trigonal Sr2NiPtO6 (No. 164) (constrained to the Ba2NiPtO6 lattice) was studied in PBEsol (remark: doubtful), where its directional harmonic mean hole mass ⟨1/m_h*⟩⁻¹ equals 2.768 m₀.

monoclinic Cu2SiSe3 (No. 14) was studied in r2SCAN, where its directional harmonic mean hole mass ⟨1/m_h*⟩⁻¹ equals 1.128 m₀.

Within LDA, rhombohedral potassium niobium oxide (No. 160) (biaxially strained by -1.5% in the (11-20) plane) (remark: doubtful) is found to have a directional harmonic mean hole mass ⟨1/m_h*⟩⁻¹ of 1.449 m₀.

Within TASK, NaLiZnO2 (P3m1) is found to have a directional harmonic mean hole mass ⟨1/m_h*⟩⁻¹ of 1.409 m₀.